crystal	space group	system	method	lowest optical phonon at the zone centre (negative if imaginary) [cm⁻¹]
monoclinic SnGeO<sub>4</sub>	P2<sub>1</sub>/c	-0.8% biaxial strain in the (001) plane	rigid-ion Morse (force field)	85.08